First-principles data

1. MgZn2S3 (P3m1), (11-20) surface, 7.7 Å film: HSE06 hybrid DFT calculated minimum direct band gap 3.904 eV